Computed values

ordered Mg₀.₂₅Zn₀.₇₅Se [P4̄3m], substitutional Nb impurity at the Mg site, chemically ordered alloy; r2SCAN with HSE06 band edges; zero phonon line (electron capture at charge +2): 1.91 eV; relaxation energy (electron capture at charge +2): 0.29 eV; mean phonon energy (electron capture at charge +2): 23 meV; lower bound on the Huang Rhys factor (electron capture at charge +2): 12.6; classical barrier to nonradiative capture (electron capture at charge +2): 2.23 eV; emission width at 300 K (electron capture at charge +2): 0.30 eV
cubic CdTe, substitutional Pd impurity at the Cd site; r2SCAN+rVV10 with HSE06 band edges; zero phonon line (hole capture at charge -1): 0.88 eV; relaxation energy (hole capture at charge -1): 0.16 eV; mean phonon energy (hole capture at charge -1): 12 meV; lower bound on the Huang Rhys factor (hole capture at charge -1): 13.4; classical barrier to nonradiative capture (hole capture at charge -1): 0.78 eV; emission width at 300 K (hole capture at charge -1): 0.22 eV
ordered In₀.₂₅Al₀.₇₅As [P4̄3m], interstitial Ar atom, chemically ordered alloy; r2SCAN with HSE06 band edges (remark: the carriers may be the host's own; a lower state may be missing); zero phonon line (electron capture at charge +2): 1.64 eV; relaxation energy (electron capture at charge +2): 0.84 eV; mean phonon energy (electron capture at charge +2): 18 meV; lower bound on the Huang Rhys factor (electron capture at charge +2): 47.9; classical barrier to nonradiative capture (electron capture at charge +2): 0.19 eV; emission width at 300 K (electron capture at charge +2): 0.50 eV
zinc-blende SZn [F4̄3m], substitutional Si impurity at the Zn site; r2SCAN with HSE06 band edges; zero phonon line (hole capture at charge 0): 2.23 eV; relaxation energy (hole capture at charge 0): 1.33 eV; mean phonon energy (hole capture at charge 0): 25 meV; lower bound on the Huang Rhys factor (hole capture at charge 0): 53.9; classical barrier to nonradiative capture (hole capture at charge 0): 0.15 eV; emission width at 300 K (hole capture at charge 0): 0.64 eV